CuSbC2O6 [R-3] was studied in DFT (PBEsol), where its ρ equals 4.586 g/cm^3, its average nearest-neighbor distance equals 1.491 angstrom, its unit-cell parameter a equals 4.884 angstrom, its cell parameter along the c axis equals 16.06 angstrom and its mean Sb-site bond distance (CN = 6) equals 2.324 angstrom. Within DFT (PBE), ZnMn2Te4 [Fd-3m] (-0.8% biaxial strain in the (110) plane) is found to have a ρ of 6.055 g/cm^3, an average nearest-neighbor distance of 2.686 angstrom, a shortest bond length from Mn to its first coordination sphere of 2.760 angstrom, a longest Mn bond length in the first coordination shell of 2.771 angstrom and an εzz (z normal to the (110) plane) of 0.724 %. RuBNP [P-6m2] was studied in rev-vdW-DF2, where its ρ equals 4.564 g/cm^3, its average nearest-neighbor distance equals 1.864 angstrom, its unit-cell parameter a equals 3.228 angstrom, its cell parameter along the c axis equals 6.325 angstrom and its mean Ru-site bond distance (CN = 3) equals 1.864 angstrom. Within DFT (r2SCAN), GeScBiTe4 [Cmme] is found to have a ρ of 6.256 g/cm^3, an average nearest-neighbor distance of 2.962 angstrom, a unit-cell parameter a of 8.546 angstrom, a unit-cell parameter b of 12.15 angstrom and a cell parameter along the c axis of 8.558 angstrom. ordered Ni2Si0.5Ge0.5 [P-6m2] was studied in DFT (PBEsol), where its ρ equals 8.414 g/cm^3, its average nearest-neighbor distance equals 2.324 angstrom, its unit-cell parameter a equals 3.922 angstrom, its cell parameter along the c axis equals 4.969 angstrom and its d_avg (Ni site to first-shell neighbours) equals 2.529 angstrom. In3Ga2AlAs6 [P3m1] was studied in DFT (PBEsol), where its ρ equals 5.220 g/cm^3, its average nearest-neighbor distance equals 2.522 angstrom, its unit-cell parameter a equals 4.144 angstrom, its cell parameter along the c axis equals 20.54 angstrom and its mean As-site bond distance (CN = 4) equals 2.549 angstrom. Within PBE+D3(BJ), ordered Ga0.5Al0.5PN2 [Pmm2] is found to have a ρ of 4.039 g/cm^3, an average nearest-neighbor distance of 1.830 angstrom, a unit-cell parameter a of 3.347 angstrom, a unit-cell parameter b of 4.040 angstrom, a cell parameter along the c axis of 6.527 angstrom and a mean P-site bond distance (CN = 3) of 1.899 angstrom. ordered Sn0.25Si0.75O2 [C2] was studied in DFT (PBE), where its ρ equals 2.796 g/cm^3, its average nearest-neighbor distance equals 1.657 angstrom, its unit-cell parameter a equals 7.332 angstrom, its unit-cell parameter b equals 7.302 angstrom, its cell parameter along the c axis equals 7.342 angstrom and its β angle of the conventional unit cell equals 90.44 deg. Within DFT (r2SCAN), ordered MgS0.25Se0.25Te0.5 [P-42m] is found to have a ρ of 3.353 g/cm^3, an average nearest-neighbor distance of 2.580 angstrom, a unit-cell parameter a of 6.139 angstrom, a cell parameter along the c axis of 6.091 angstrom and a mean Mg-site bond distance (CN = 4) of 2.656 angstrom. Pb2NbTiO6 [Pmm2] was studied in DFT (PBE), where its ρ equals 8.255 g/cm^3, its average nearest-neighbor distance equals 2.120 angstrom, its unit-cell parameter a equals 4.032 angstrom, its unit-cell parameter b equals 8.060 angstrom, its cell parameter along the c axis equals 4.030 angstrom and its mean Nb-site bond distance (CN = 6) equals 2.021 angstrom. Ga2AlN2Sb [Imm2] was studied in DFT (PBEsol), where its ρ equals 5.129 g/cm^3, its average nearest-neighbor distance equals 2.056 angstrom, its unit-cell parameter a equals 3.088 angstrom, its unit-cell parameter b equals 3.179 angstrom, its cell parameter along the c axis equals 20.86 angstrom and its mean N-site bond distance (CN = 4) equals 1.944 angstrom. Within DFT (PBEsol), Sc2CF2 [P-3m1] is found to have a ρ of 3.663 g/cm^3, an average nearest-neighbor distance of 2.202 angstrom, a unit-cell parameter a of 3.261 angstrom, a cell parameter along the c axis of 6.885 angstrom and a mean Sc-site bond distance (CN = 7) of 2.357 angstrom. Within DFT (PBEsol), Cs2SnI6 double perovskite (+2% uniaxial strain along [001]) is found to have a ρ of 4.913 g/cm^3, an average nearest-neighbor distance of 3.135 angstrom, a shortest bond length from Sn to its first coordination sphere of 2.869 angstrom, a longest Sn bond length in the first coordination shell of 2.879 angstrom and a mean ε_trans of -0.699 %. ordered In0.2Al0.8As0.6Sb0.4 [R3m] was studied in DFT (PBEsol), where its ρ equals 4.336 g/cm^3, its average nearest-neighbor distance equals 2.538 angstrom, its unit-cell parameter a equals 4.213 angstrom, its cell parameter along the c axis equals 51.64 angstrom and its mean In-site bond distance (CN = 4) equals 2.616 angstrom. SnSi2 [Fm-3m] (at 3 GPa) was studied in DFT (PBEsol), where its ρ equals 4.483 g/cm^3, its average nearest-neighbor distance equals 2.761 angstrom and its minimum distance from Sn to any other atom equals 2.761 angstrom. Sr2OsO2S2 [Imm2] was studied in DFT (PBE), where its ρ equals 5.871 g/cm^3, its average nearest-neighbor distance equals 2.314 angstrom, its unit-cell parameter a equals 3.884 angstrom, its unit-cell parameter b equals 4.656 angstrom, its cell parameter along the c axis equals 14.44 angstrom and its mean Os-site bond distance (CN = 3) equals 1.974 angstrom.